| formula | space group | functional | result |
|---|---|---|---|
| trigonal Fe4K2O7 | P-31m | DFT-r2SCAN | max. atomic moment 3.85 Bohr magnetons; saturation magnetisation μ_0M_s 0.00 T; min(E_non-FM) − EFM -392 meV per magnetic atom |
| LaGaGe | P213 | DFT-r2SCAN | mass density 6.23 g cm⁻³; atomization energy per atom 4.25 eV per atom |
| ScZrPd | I4mm | DFT-r2SCAN | total magnetic moment per atom 0.00 μB/atom |
| Cu2Sb-type Fe2As | - | DFT-r2SCAN | total magnetic moment per atom 1.10 μB/atom |